| Crystal | Symmetry | Case | Method | Result |
|---|---|---|---|---|
| Pt₄Au₅ | I4/mmm | - | r2SCAN meta-GGA | average DOS within approximately ±0.2 eV of the Fermi level 0.691 states/eV per atom |
| ScCoP | Pnma | (010) surface, 7.4 Å film | MACE-MPA-0 (machine-learned potential) | surface formation energy 2.08 J/m^2 |